splitting of surface-bound CH3OH into surface-bound CH2OH and H on the iridium (111) surface already carrying 1.9 cyclopentadienyl ligands per square nanometer, slab cell with a surface area of 1.61 nm² by optB88-vdW//rev-vdW-DF2 (remark: the same calculation in rev-vdW-DF2 missed its lab check on clean surfaces' barriers; the layer has a lower arrangement that the search missed; any barrier to entering the layer is left out) → apparent activation energy relative to the gas-phase reactant 0.23 eV
the reaction (CH3)3CNH2* → CH3C(CH2)(CH3)NH2* + H* on Ru(0001) precovered with 5.9 CH3 per nm², 1.02 nm² cell by r2SCAN+rVV10//rev-vdW-DF2 (remark: the same calculation in rev-vdW-DF2 missed its lab check on clean surfaces' barriers; any barrier to entering the layer is left out) → apparent activation energy relative to the gas-phase reactant -0.12 eV
the reaction Ni(dmap)2* → Ni(CH3N(CH3)CH2C(CH3)O)(dmap)* + H* on Al-terminated NiAl(100), dmap: 1-dimethylamino-2-propoxide by optB88-vdW//rev-vdW-DF2 (remark: the same calculation in rev-vdW-DF2 missed its lab check; the barrier may be too low, as DFT didn't follow the whole path) → apparent activation energy relative to the gas-phase reactant -4.81 eV
reaction Rh(acac)(cod)* → Rh(CH3C(O)CHC(CH2)O)(cod)* + H* on Rh(111) precovered with 23.5 B per nm², 1.57 nm² cell, acac: acetylacetonate, cod: 1,5-cyclooctadiene by RPBE//rev-vdW-DF2 (remark: the layer has a lower arrangement that the search missed; the surface itself rearranges; the search may have missed a lower arrangement of the layer) → apparent activation energy relative to the gas-phase reactant 1.17 eV
dissociation of adsorbed Mo(CH2CHCHCH2)3 into adsorbed Mo(CH2CHCHCH2)2(CH2CHCCH2) and H on CO-precovered Mo(110) (9.1 CO per nm²), slab cell with a surface area of 1.75 nm² by r2SCAN+rVV10//rev-vdW-DF2 (remark: the same calculation in rev-vdW-DF2 missed its lab check on clean surfaces' barriers; any barrier to entering the layer is left out) → apparent activation energy relative to the gas-phase reactant -0.30 eV
SiH3CH3* dissociation to SiH2CH3* + H* on the (111) face of Si-terminated CoSi2 carrying 3.4 acetylacetonate per nm², 1.49 nm² cell, acac: acetylacetonate by r2SCAN+rVV10//rev-vdW-DF2 (remark: the same calculation in rev-vdW-DF2 missed its lab check on clean surfaces' barriers; the layer has a lower arrangement that the search missed) → apparent activation energy relative to the gas-phase reactant 0.40 eV
decomposition of SiCl3N(C(CH3)(NCH(CH3)2))(CH(CH3)2)* to iPr-amd* and SiCl3* on the Ni/Si termination of NiSi(010) (b < a < c axis convention), iPr-amd: N,N'-diisopropylacetamidinate by RPBE//rev-vdW-DF2 (remark: the path may rise further; may include a sideways shift of the top layer, which this method favours; only an estimate, as no saddle converged) → apparent activation energy relative to the gas-phase reactant 2.22 eV
dissociation of adsorbed MoOCl4 into adsorbed MoCl4 and O on Mo-covered, Si-terminated tetragonal MoSi2(112) (19.4 Mo nm⁻²), slab cell with a surface area of 1.24 nm² by RPBE//rev-vdW-DF2 (remark: the barrier may be far too high, as the path may not begin at the reactant's lowest pose) → apparent activation energy relative to the gas-phase reactant -5.23 eV